First-principles data

formula  symmetry  case  functional  remark  result
HfIn2Se3  P2_1/m  Zn dopant on an In site (6-fold site), substitution level 1/8  DFT (LDA)  -  computed electronic gap between occupied and empty levels 0.000 eV
AuCuAg7  Cm  -  PET-OMat-S (machine-learned potential)  -  incompressibility 93 GPa
Co7Rh3  Amm2  -  DFT (r2SCAN)  -  magnetic moment 1.5 μ_B/atom
GaAg2BO4  I-4  (100) facet, t_film = 4.8 Å  DFT (PBEsol)  -  EA 4.3 eV
Nb4C2SiGe  P-6m2  (11-20) facet, t_film = 8.0 Å  hybrid DFT (HSE06)  -  computed bandgap 0.0 eV
Ni4MgP2  R-3m  (11-20) facet, t_film = 7.5 Å  DFT (PBEsol)  -  work function φ 4.4 eV
MoWSi2Ge2  Cmmm  -  LAK  doubtful: it includes the strain energy of another functional's geometry  E_mix (ref. MoSiGe and WSiGe, both Cmmm) 0.064 meV atom⁻¹
Sc4HfN4  I4/m  -  DFT (PBEsol)  -  average volume per atom 13 Å³/atom